First-principles data

DFT (r2SCAN) predicts that the Mössbauer signal from 193Ir nuclei in nickel palladium iridium oxide (NiPdIrO6) in P-31c has an Ir quadrupole splitting of 0.97 mm/s, a principal EFG component Vzz at the Ir site of 6.30 ×10²¹ V/m² and a ηQ(Ir) of 0.00. DFT (r2SCAN) gives the Mössbauer signal from 193Ir nuclei in ScZrNiIr intermetallic in F-43m an Ir quadrupole splitting of 0.02 mm/s. r²SCAN+rVV10 predicts that the Mössbauer signal from 197Au nuclei in rubidium potassium gold phosphide (RbK4AuP2) in P63/mmc has an Au quadrupole splitting of -6.90 mm/s, a principal EFG component Vzz at the Au site of -65.1 ×10²¹ V/m² and a ηQ(Au) of 0.00. DFT (r2SCAN) predicts that the Mössbauer signal from 197Au nuclei in Ni3AuZn2 intermetallic in P4/mmm has an Au quadrupole splitting of 0.23 mm/s, a principal EFG component Vzz at the Au site of 2.18 ×10²¹ V/m² and a ηQ(Au) of 0.00. DFT (r2SCAN) predicts that the 197Au Mössbauer spectrum of SrAu2In in R-3m has an Au quadrupole splitting of 2.31 mm/s, a principal EFG component Vzz at the Au site of 21.8 ×10²¹ V/m² and a ηQ(Au) of 0.00. DFT (r2SCAN) predicts that the 197Au Mössbauer spectrum of Au2GeSb in Pmmn has an Au quadrupole splitting of -0.87 mm/s, a principal EFG component Vzz at the Au site of -7.89 ×10²¹ V/m² and a ηQ(Au) of 0.49. DFT (r2SCAN) predicts that the Mössbauer signal from 197Au nuclei in Mg6AuAl2 intermetallic in P-62m has an Au quadrupole splitting of 1.41 mm/s, a principal EFG component Vzz at the Au site of 13.3 ×10²¹ V/m² and a ηQ(Au) of 0.00. DFT (r2SCAN) predicts that the 197Au Mössbauer spectrum of Sr2AuGeSi2 in Fmmm has an Au quadrupole splitting of 3.90 mm/s, a principal EFG component Vzz at the Au site of 35.9 ×10²¹ V/m² and a ηQ(Au) of 0.37. DFT (r2SCAN) gives the Mössbauer signal from 193Ir nuclei in TiMnIrGa intermetallic in I-4m2 an Ir quadrupole splitting of -0.22 mm/s, a principal EFG component Vzz at the Ir site of -1.43 ×10²¹ V/m² and a ηQ(Ir) of 0.00. r²SCAN+rVV10 gives the Mössbauer signal from 197Au nuclei in thallium gold thorium telluride (TlAuThTe3) in Cmcm an Au quadrupole splitting of -0.45 mm/s, a principal EFG component Vzz at the Au site of -4.22 ×10²¹ V/m² and a ηQ(Au) of 0.22. DFT (r2SCAN) gives the Mössbauer signal from 193Ir nuclei in Rh6IrPt5 intermetallic in Immm an Ir quadrupole splitting of 0.14 mm/s. DFT (r2SCAN) gives the Mössbauer signal from 197Au nuclei in Ta2Rh2Au intermetallic in P4/mbm an Au quadrupole splitting of 1.44 mm/s, a principal EFG component Vzz at the Au site of 13.6 ×10²¹ V/m² and a ηQ(Au) of 0.00. DFT (r2SCAN) gives the Mössbauer signal from 197Au nuclei in Zr2PtAuAl2 intermetallic in P-6m2 an Au quadrupole splitting of 2.17 mm/s, a principal EFG component Vzz at the Au site of 20.5 ×10²¹ V/m² and a ηQ(Au) of 0.00. DFT (r2SCAN) predicts that the Mössbauer signal from 197Au nuclei in calcium gold phosphide (Ca8AuP5) in I-4 has an Au quadrupole splitting of -0.32 mm/s, a principal EFG component Vzz at the Au site of -3.02 ×10²¹ V/m² and a ηQ(Au) of 0.00. DFT (r2SCAN) predicts that the Mössbauer signal from 193Ir nuclei in Hf3MnIr2 intermetallic in Cmmm has an Ir quadrupole splitting of 1.37 mm/s, a principal EFG component Vzz at the Ir site of 8.89 ×10²¹ V/m² and a ηQ(Ir) of 0.04. DFT (r2SCAN) gives the Mössbauer signal from 193Ir nuclei in potassium iridium copper hydride (K2IrCuH6) in P-3m1 an Ir quadrupole splitting of 0.05 mm/s, a principal EFG component Vzz at the Ir site of 0.31 ×10²¹ V/m² and a ηQ(Ir) of 0.00. DFT (r2SCAN) gives the Mössbauer signal from 193Ir nuclei in SrIr4In8 intermetallic in I4/mmm an Ir quadrupole splitting of -1.69 mm/s, a principal EFG component Vzz at the Ir site of -10.9 ×10²¹ V/m² and a ηQ(Ir) of 0.07. r²SCAN+rVV10 gives the 193Ir Mössbauer spectrum of Sc7IrBr12 in R-3 an Ir quadrupole splitting of -1.48 mm/s, a principal EFG component Vzz at the Ir site of -9.58 ×10²¹ V/m² and a ηQ(Ir) of 0.00. DFT (r2SCAN) gives the Mössbauer signal from 193Ir nuclei in ruthenium iridium fluoride (RuIrF6) in R-3 an Ir quadrupole splitting of -0.25 mm/s, a principal EFG component Vzz at the Ir site of -1.60 ×10²¹ V/m² and a ηQ(Ir) of 0.00. DFT (r2SCAN) predicts that the 197Au Mössbauer spectrum of Pd3Au2Al4 in C2/m has an Au quadrupole splitting of -0.21 mm/s, a principal EFG component Vzz at the Au site of -1.96 ×10²¹ V/m² and a ηQ(Au) of 0.20. DFT (r2SCAN) predicts that the Mössbauer signal from 197Au nuclei in CaAu2GaAl intermetallic in I-4m2 has an Au quadrupole splitting of -0.96 mm/s, a principal EFG component Vzz at the Au site of -9.01 ×10²¹ V/m² and a ηQ(Au) of 0.21. DFT (r2SCAN) predicts that the Mössbauer signal from 193Ir nuclei in IrPt2Zn8 intermetallic in Immm has an Ir quadrupole splitting of -1.63 mm/s, a principal EFG component Vzz at the Ir site of -10.5 ×10²¹ V/m² and a ηQ(Ir) of 0.25. DFT (r2SCAN) predicts that the Mössbauer signal from 193Ir nuclei in CrIr3 intermetallic in P63/mmc has an Ir quadrupole splitting of 0.84 mm/s, a principal EFG component Vzz at the Ir site of 4.77 ×10²¹ V/m² and a ηQ(Ir) of 0.93. DFT (r2SCAN) gives the Mössbauer signal from 197Au nuclei in CuAgAu2 intermetallic in I4/mmm an Au quadrupole splitting of 0.70 mm/s, a principal EFG component Vzz at the Au site of 6.61 ×10²¹ V/m² and a ηQ(Au) of 0.00. DFT (r2SCAN) gives the Mössbauer signal from 193Ir nuclei in TiCoIr2 intermetallic in P4/mmm an Ir quadrupole splitting of 2.39 mm/s, a principal EFG component Vzz at the Ir site of 14.8 ×10²¹ V/m² and a ηQ(Ir) of 0.57. DFT (r2SCAN) gives the Mössbauer signal from 197Au nuclei in gold tantalum sulfide (AuTaS2) in P-6m2 an Au quadrupole splitting of -4.17 mm/s, a principal EFG component Vzz at the Au site of -39.3 ×10²¹ V/m² and a ηQ(Au) of 0.00. DFT (r2SCAN) predicts that the Mössbauer signal from 197Au nuclei in SrMgAu intermetallic in P4/nmm has an Au quadrupole splitting of -0.54 mm/s, a principal EFG component Vzz at the Au site of -5.06 ×10²¹ V/m² and a ηQ(Au) of 0.00. DFT (r2SCAN) gives the Mössbauer signal from 197Au nuclei in BaAuGa11 intermetallic in C2/m an Au quadrupole splitting of 0.45 mm/s, a principal EFG component Vzz at the Au site of 4.10 ×10²¹ V/m² and a ηQ(Au) of 0.48. DFT (r2SCAN) gives the Mössbauer signal from 197Au nuclei in Sr2NiAuSn4 intermetallic in Amm2 an Au quadrupole splitting of -0.70 mm/s, a principal EFG component Vzz at the Au site of -6.40 ×10²¹ V/m² and a ηQ(Au) of 0.40. DFT (r2SCAN) gives the Mössbauer signal from 193Ir nuclei in BaRh2IrGa4 intermetallic in R-3m an Ir quadrupole splitting of -0.64 mm/s, a principal EFG component Vzz at the Ir site of -4.17 ×10²¹ V/m² and a ηQ(Ir) of 0.00. DFT (r2SCAN) predicts that the 197Au Mössbauer spectrum of Sr3CaAu4 in Im-3m has an Au quadrupole splitting of -0.73 mm/s, a principal EFG component Vzz at the Au site of -6.86 ×10²¹ V/m² and a ηQ(Au) of 0.00. r²SCAN+rVV10 gives the Mössbauer signal from 197Au nuclei in lead gold fluoride (PbAuF4) in P-1 an Au quadrupole splitting of -0.70 mm/s, a principal EFG component Vzz at the Au site of -6.22 ×10²¹ V/m² and a ηQ(Au) of 0.60.